Computed values

DFT-LDA gives AgPdSc2 in Fm-3m an enthalpy of formation of -0.61 eV/atom.
SCAN+rVV10 predicts that PbCd2S3 in P63mc (remark: doubtful: it includes the strain energy of another functional's geometry) has an enthalpy of formation of -0.62 eV/atom.
vdW-DF2 predicts that Hf2PdPt3Au2 in C222 has an enthalpy of formation of -0.79 eV/atom.
TM gives TiCu2Ag in P4mm (remark: doubtful: it includes the strain energy of another functional's geometry) an enthalpy of formation of 0.05 eV/atom.
r2SCAN meta-GGA gives Pt3Ta in Pm-3m an enthalpy of formation of -0.57 eV/atom.
optB88-vdW predicts that LaNbS4 in P2/c (remark: doubtful: it includes the strain energy of another functional's geometry) has an enthalpy of formation of -1.64 eV/atom.
DFT-LDA gives Tl2YLaTe4 in P2/m (remark: doubtful: it includes the strain energy of another functional's geometry) an enthalpy of formation of -1.01 eV/atom.
vdW-DF-cx gives W7Ta in P4/mmm (remark: doubtful: it includes the strain energy of another functional's geometry) an enthalpy of formation of -0.06 eV/atom.
PET-MAD-S 1.6 (machine-learned potential) gives InTl4Br3I2 in C2/m an enthalpy of formation of -0.94 eV/atom.
DFT-LDA gives CaSrCs2Br6 in Fm-3m (remark: doubtful: it includes the strain energy of another functional's geometry) an enthalpy of formation of -2.25 eV/atom.
r²SCAN+SOC predicts that Ga3Mo3Nb3Ti2Sc in Cmm2 has an enthalpy of formation of -0.33 eV/atom.
HSE06 hybrid DFT gives Ga2CO in I-42d an enthalpy of formation of -0.63 eV/atom.